Simulation summary

When TiO₂ in the rutile structure with Zr occupying 1 of the Ti sites in 8 formula units ((110) film clamped to the lattice of SnO2, space group P1, the ideal rutile cell's axes a ≤ b, single domain at 0 K and fixed strain) is calculated with DFT (PBEsol) (remark: the same calculation in r2SCAN+rVV10 missed its lab check; functionals give different space groups; for one orientation of the dopants; seems to include a switch that may be irreversible; the cell is polar, so this may be a frozen ferroelectric's response; undoped rutile TiO2 comes out much too soft), the effective dielectric constant perpendicular to the film plane over a ±1 MV/cm field range is 94.4, the induced OOP polarization at 1 MV/cm (dielectrically stiffer sense) is 6.19 μC/cm² and the energy-storage density W at 1 MV/cm normal to the film in the stiffer sense is 2.97 J/cm³.

When the perovskite polymorph of BaZrO₃ (stress-free, space group I4/mcm, pseudocubic axes a ≤ b ≤ c, single domain at 0 K and fixed strain) is calculated with r2SCAN+rVV10 with PBEsol's Born charges and ε∞ (remark: not checked against measurements; its symmetry isn't settled), the a-axis relative permittivity between −1 and +1 MV/cm is 48.4, the electric-field-induced polarisation in the a direction at 1 MV/cm is 4.20 μC/cm² and the dielectric energy density under a field of 1 MV/cm applied along a is 2.09 J/cm³.